| formula | space group | system | theory | remark | density of states within about 0.2 eV of the Fermi level [states/eV per atom] |
|---|---|---|---|---|---|
| Al₅Cu | - | film with its surfaces parallel to the (001) planes, ~13 Å thick ({111} of the parent cubic lattice), outermost Al replaced by Pt | RPBE | doubtful | 0.286 |
| Co₂NiSi₆ | I4/mmm | (100) facet, 3.8 Å thick film | GGA-PBEsol | - | 0.468 |
| B₄Cr₃ | Immm | (100) facet, 5.8 Å thick film | r2SCAN+rVV10 | doubtful | 0.689 |
| D019 AlZr₃ | - | (0001) facet, 5.0 Å thick film | WC | - | 1.970 |
| hafnium carbide | - | film with its surfaces parallel to the (001) planes, around 12 angstroms thick, outermost hafnium swapped out for zirconium | LDA | - | 0.161 |
| CuO₂Sn | P4mm | 2D form, 1-layer | PBE+D3 | doubtful | 0.282 |
| LaSb2 | Cmce | (110) surface, 9.0 Å film | GGA-PBEsol | doubtful | 0.420 |
| cupric oxide | P4₂/mmc | (101) facet, 7.6 Å thick film | r²SCAN | - | 0.688 |